Formula	Space group	System	Theory	Remark	Result
reaction Ir(MeCp)(cod)* → Ir(MeCp)* + cod* on Ir(211)	-	cod: 1,5-cyclooctadiene	r2SCAN+rVV10//rev-vdW-DF2	this method puts whole depositions too far uphill	reaction energy at infinite separation of the adsorbed species -1.58 eV
reaction Ir(acac)(CO)2(g) → Ir(s) + 13/4 C(s) + 2 CO2(g) + 7/4 CH4(g)	-	acac: acetylacetonate	RPBE//rev-vdW-DF2	this method missed its lab check, putting depositions too far uphill	electronic reaction energy ΔE_r -2.17 eV; thermodynamic driving force as ΔG of reaction at 200 °C, each gas at 1 bar -3.81 eV; thermodynamic driving force as ΔG of reaction at 300 °C, each gas at 1 bar -4.12 eV; thermodynamic driving force as ΔG of reaction at 400 °C, each gas at 1 bar -4.43 eV
amorphous indium gallium oxide with an atomic In:Ga ratio of 2:1	-	O atom (neighbours Ga at 1.90 Å (which has 4 O), In at 2.09 Å (5 O), Ga at 2.15 Å (4 O), In at 2.48 Å (6 O); 2.28 Å from the defect) at an O vacancy (charge +1; the missing O was bonded to 2 In and 2 Ga; nearest metals Ga at 1.8 Å, Ga at 1.9 Å, In at 2.6 Å, In at 2.9 Å and Ga at 3.4 Å)	HSE06 on r2SCAN geometries	not checked against measurements; a learned potential made the glass; this form is never the stable one in HSE06	¹⁷O isotropic hyperfine coupling constant -52.3 MHz; principal value of A(¹⁷O) with the smallest magnitude -41.1 MHz; ¹⁷O hyperfine tensor eigenvalue of second-largest magnitude -41.3 MHz; principal value of A(¹⁷O) with the largest magnitude -74.6 MHz
pristine TiN(100)	-	ordered monolayer of the phosphonic acid C6H7O3P (R-PO(OH)2 → RPO3* + H2, R = phenyl)	rev-vdW-DF2	not checked against measurements; a small difference, which magnifies errors	ΔE_rxn per additional molecule for a coverage change from 3.20 to 3.74 nm⁻² (exothermic if negative) -0.9 eV; ΔE_rxn per additional molecule for a coverage change from 3.74 to 4.48 nm⁻² (exothermic if negative) -2.6 eV
pristine monoclinic ZrO₂(1̄11)	-	etch step CH3F(g) → CH3 (on 1 O) + F (on 1 Zr) (CH3F breaking its C-F bond), 1.33 nm² cell	transition-state theory on r2SCAN+rVV10	not checked against measurements	log10 of the reaction rate per free site (s⁻¹) from the gas at 1 Torr and 250 °C -5.9; log10 of the reaction rate per free site (s⁻¹) from the gas at 1 Torr and 600 °C -2.7; log10 of the rate constant (s⁻¹) from the adsorbed state at 25 °C -12.4; log10 of the rate constant (s⁻¹) from the adsorbed state at 250 °C -1.9; log10 of the rate constant (s⁻¹) from the adsorbed state at 600 °C 3.7
thermal ALD of Mo₃Si on Si-terminated Mo₃Si(110) using MoO₂Br₂, SiCl₄ and H₂ in sequence	-	doses: 10 Pa for 2 s then 100 Pa for 10 s then 100 Pa for 10 s, with 5 s purges	a mean-field microkinetic model on optB88-vdW//rev-vdW-DF2 (worse than guessing on published processes)	this model missed its lab check; saturation is unsure, as dense layers rebuild the surface; self-limited growth, with solid SiO2 favoured	net GPC (Mo, 300 °C) 0.27 atoms/nm²; net GPC (Si, 300 °C) 0.098 atoms/nm²
a 2-atom Pt cluster on bare TaC(100)	-	lowest form found, unreacted with the surface	DFT-PBEsol	the same calculation in r2SCAN+rVV10 missed its lab check	energy gain per atom on clustering of isolated adatoms (positive if clustering is favourable) 0.38 eV; reaction energy for cluster(N) → cluster(N−1) + isolated adatom, all adsorbed 0.76 eV; energy per atom above the bulk-metal reference 0.64 eV
Al3Zr	I4/mmm	Si on Al's site, the 4e Al site, D023 structure	LAK + defect scattering theory	not checked against measurements	isotropic average of the dilute-limit defect resistivity per at.% 3.42 μΩ cm per at.%
diamond cubic elemental silicon	Fd3̄m	Mg_Si, net spin 1 μB at charge -1 and 0 μB at charge -2	HSE06 + one-dimensional multiphonon theory	from an extrapolated curve; other routes probably dominate; such values missed their lab check badly, and real capture can be far faster	direct NMP hole capture cross section, 300 K, charge state -2 9.4e-21 cm²; direct NMP hole capture cross section, 150 K, charge state -2 3.9e-22 cm²; direct NMP hole capture cross section, 450 K, charge state -2 1.3e-19 cm²; hole capture coefficient C_p at 300 K by direct multiphonon capture, initial charge state -2 1.5e-13 cm³/s; apparent activation energy E_σ for hole capture at charge -2, from the cross-section near 300 K 0.16 eV
reaction Mo(N(CH3)2)3(NH)* → Mo(N(CH3)2)3* + NH* on Mo/N-terminated β-Mo2N(001)	-	-	rev-vdW-DF2	this method missed its lab check	E_TS − E_IS, with the adsorbed reactant as initial state 1.15 eV
melt-quenched amorphous InGaZnO₄ (quench rate 270 K/ps)	-	O atom (neighbours Zn at 1.92 Å (which has 4 O), Zn at 2.03 Å (4 O), In at 2.09 Å (6 O), In at 2.28 Å (6 O); 1.77 Å from the defect) at an O vacancy (charge +2; the missing O was bonded to 1 In, 1 Ga and 2 Zn; nearest metals Zn at 1.6 Å, In at 2.3 Å, Zn at 2.3 Å, Ga at 2.7 Å and In at 3.4 Å)	r2SCAN with half a core hole	such values missed their lab check; a learned potential made the glass	O K-edge XAS onset shift vs. the same atom in the defect-free structure 0.54 eV; centre-of-gravity shift of the O K-edge absorption spectrum with respect to the same atom in the defect-free cell 0.04 eV
Al₇GaN₈	Cm	B_Ga, an ordered alloy	DFT (r2SCAN)	-	no. of unpaired e⁻ (charge +1) 1; no. of unpaired e⁻ (charge 0) 0.0
alpha-gallium(III) nitride	-	Ptᵢ, charge +2, atom: Pt with 3 N at 1.81 to 2.19 Å and 4 Ga at 2.32 to 2.66 Å, part of the defect	DFT (r2SCAN)	-	net Bader charge on Pt in the ground state 0.12 e
shorted capacitor of wurtzite Al0.67Sc0.33N (0001) on Ti-ended TiN(111) and under Al(111)	-	8 cation planes thick, ordered alloy with zigzag chains of the rarer cation, rock-salt TiN and fcc Al strained to fit the film, abrupt single-domain model, polarized away from the top interface, at the interface that the polarization points toward	r2SCAN+rVV10	not checked against measurements; the bottom electrode is strained by up to 5.6%; an electrode reconstructed	areal number density of film Sc to electrode Ti contacts 25.3 per nm²; shortest contact distance between film Sc and electrode Ti atoms 2.78 angstrom; avg. contact length, film Sc to electrode Ti 3.69 angstrom; areal number density of film Al to electrode Ti contacts 21.7 per nm²; shortest contact distance between film Al and electrode Ti atoms 3.01 angstrom; avg. contact length, film Al to electrode Ti 3.03 angstrom
perovskite SrTiO₃ with 1 Sr replaced by La and 1 Ti by Al in a supercell of 4 formula units	-	lowest arrangement found, (110) film at 0% biaxial strain, space group P1, pseudocubic axes a ≤ b, single domain at 0 K and fixed strain	r2SCAN+rVV10 with PBEsol's Born charges and ε∞	this method missed its lab check; a very soft mode makes the permittivity uncertain normal to the film; for one orientation of the dopants; the cell is polar, so this may be a frozen ferroelectric's response; its symmetry isn't settled; omits the quantum motion that keeps real SrTiO3 non-polar	smallest eigenvalue of the static dielectric tensor 53.6; intermediate principal static relative permittivity 98.9; largest principal component of the total (electronic + ionic) static dielectric tensor 259
AlCu	C2/m	Mg_Cu, the 4i Cu site whose nearest neighbor is Al at 2.49 Å, cell with β = 125°	DFT-PBEsol	not checked against measurements	defect formation energy relative to the lowest-energy Mg site at the Cu-rich limit where a native defect becomes spontaneous 1.19 eV; defect formation energy relative to the lowest-energy Mg site at the Al-rich limit where a native defect becomes spontaneous 0.26 eV; relative formation energy of Mg (most stable site = 0) at chemical potentials midway between the two limits 0.72 eV